| crystal | case | method | remark | net s spin on the atom (in its PAW sphere) [electrons] | net p spin on the atom (in its PAW sphere) [electrons] |
|---|---|---|---|---|---|
| a-InGaZnO4 cooled at a rate of 3 × 10¹² K/s | O atom (neighbours Ga at 1.87 Å (which has 4 O), Ga at 1.88 Å (5 O), Zn at 1.99 Å (4 O); 2.63 Å from the defect) at interstitial H (charge 0; as H on metal; nearest metals Zn at 1.8 Å, Zn at 1.9 Å, Ga at 2.5 Å, Zn at 2.8 Å and Ga at 3.2 Å) | HSE06 on r²SCAN geometries | a learned potential made the glass; the structure isn't a minimum in HSE06; this form is never the stable one in HSE06 | 0.003 | 0.057 |